{"formula": "Cu2NiAl3", "sg": "P4/mmm, tetragonal", "xc": "r²SCAN", "atomic volume [A^3/atom]": 12.5}
{"formula": "RbCrF6", "sg": "R-3, rhombohedral", "xc": "optPBE-vdW", "atomic volume [A^3/atom]": 15.3}
{"formula": "In5As2Sb3", "sg": "Imm2", "case": "-1.5% biaxial strain in the (001) plane", "xc": "GGA-PBEsol", "atomic volume [A^3/atom]": 31.5}
{"formula": "NbAg4", "sg": "I4/m", "xc": "GGA-PBEsol", "atomic volume [A^3/atom]": 16.7}